Computed values

Task: estimate the r2SCAN with HSE06 band edges result for Li_{i} in diamond-cubic germanium (space group Fd-3m) (μi = μi(pure element) for every species) (remark: an unsure finite-size correction; a lower state may be missing; not checked against measurements).
Answer: defect formation energy E^f for a mid-gap Fermi level 0.02 eV and favored charge state for the Fermi level at the gap center 1 e